Computed values

Compound	Symmetry	Theory	net magnetization [μB/atom]
Sn2VSe5S	No. 8	HSEsol	0.11